r2SCAN meta-GGA gives zinc indium tin oxide (ZnIn$_{2}$SnO$_{6}$) in R3 a refractive index for light polarized perpendicular to the c axis of 2.107 and a n$_{c}$ of 2.055.